| Crystal | Case | Functional | Remark | Result |
|---|---|---|---|---|
| amorphous SiO2 with 4.1 OH per nm² | bis(cyclopentadienyl)nickel adsorbed on a full inhibitor layer of (dimethylamino)trimethylsilane (bound by SiMe3(NMe2) + H* → SiC3H9* + C2H7N; 2.8 per nm²), 1.45 nm² cell, gas at 10 Pa | transition-state theory on r2SCAN+rVV10 | not checked against measurements; one patch of a glass that a learned potential made; the slab has a lower form; with estimated vibrations | log10 of the equilibrium site occupancy (fraction of sites) by the intact molecule at 250 °C, neglecting reactions -7.8 |
| bare Ru(0001) | bis(ethylcyclopentadienyl)ruthenium adsorbed on a full inhibitor layer of phenol (bound by phenol → C6H5O* + ½ H2; 2.5 per nm²), 1.57 nm² cell | transition-state theory on r2SCAN+rVV10 | not checked against measurements; with estimated vibrations | Arrhenius E$_{a}$ for molecular desorption at 250 °C 0.84 eV; log10 of the pre-exponential factor for molecular desorption in s⁻¹ at 250 °C 18.2; common logarithm of k$_{des}$ in s⁻¹ for the molecularly adsorbed species leaving intact at 150 °C 8.2; common logarithm of k$_{des}$ in s⁻¹ for the molecularly adsorbed species leaving intact at 250 °C 10.1; common logarithm of k$_{des}$ in s⁻¹ for the molecularly adsorbed species leaving intact at 350 °C 11.4 |
| model native oxide of W: a-WO$_{3}$, 4.1 OH nm⁻² | reaction C4H10O3P* + H2 → BuPO3H2 + H* at a full inhibitor layer of butylphosphonic acid (bound by BuPO3H2 + OH* → PC4H10O3* + H2O; 1.4 per nm²), surface cell area 1.46 nm², p = 10 Pa | transition-state theory on optB88-vdW//r2SCAN+rVV10 | r2SCAN+rVV10 missed its lab check on layers' densities and losses; a lower path may exist; one patch of a glass that a learned potential made | Arrhenius E$_{a}$ of the reaction from the adsorbed state at 250 °C 2.24 eV; log10 of the rate constant from the adsorbed state in s⁻¹ at 250 °C -11.1; log10(k$_{rev}$/s⁻¹) at 250 °C 6.7; log10 of the reactive uptake coefficient at 250 °C -24.1 |
| clean W(110) surface | MoO2Br2 adsorbed on a full inhibitor layer of (dimethylamino)trimethylsilane (bound by SiMe3(NMe2) → SiC5H14N* + ½ H2; 2.0 per nm²), surface cell area 1.48 nm², p = 10 Pa | transition-state theory on rev-vdW-DF2//r2SCAN+rVV10 | not checked against measurements; with estimated vibrations | log10 of the equilibrium site occupancy (fraction of sites) by the intact molecule at 400 °C, neglecting reactions 0.0 |